Calculated properties

## missing O atom near the interface of amorphous HfO2 with amorphous InGaZn4O7, d = 6.7 Å from interface 1 into a-InGaZn4O7, first shell 2 Ga / 1 Zn
HSE06 results
remark: one site in one model; one charge is only metastable; not converged with the cell's size; a lower structure may be missing; this method missed its lab check; includes rebonding
vertical level above valence band of amorphous InGaZn4O7 (charge +1 to +2): 1.04 eV
relaxation energy after the vertical transition (charge +1 to +2): 3.10 eV
mass-weighted displacement ΔQ between the charge states (+2/+1): 13.4 amu^½ Å

## missing O atom near the interface of amorphous Al2O3 with amorphous InGaZn4O7, d = 5.0 Å from interface 1 into a-InGaZn4O7, first shell 1 Ga / 3 Zn
HSE06 results
remark: one site in one model; one charge is only metastable; the glass itself may hold the carrier; includes a wider rearrangement of the stack; a lower structure may be missing; this method missed its lab check; includes rebonding
vertical level above valence band of amorphous InGaZn4O7 (charge +1 to +2): 0.06 eV
relaxation energy after the vertical transition (charge +1 to +2): 2.46 eV
mass-weighted displacement ΔQ between the charge states (+2/+1): 42.4 amu^½ Å